{"compound": "HgMg2S4Zn", "space_group": "Cm, No. 8", "system": "(010) in-plane biaxial strain of -3%", "method": "r²SCAN", "median ħω of optical transitions [eV]": 6.705, "strain energy per atom [meV per atom]": 13.30, "mean in-plane normal stress in the tension-positive convention [GPa]": -3.056}
{"compound": "GdY3Ga4O12", "space_group": "Pm", "method": "HISS", "reciprocal of the direction-averaged inverse hole effective mass [m_e]": 1.254, "maximum local spin moment [μB]": 6.925}